Task: estimate the PBE result for the (110) alpha′-CoFe surface (film thickness 6.0 Å).
Answer: magnetic moment 2.24 μB/atom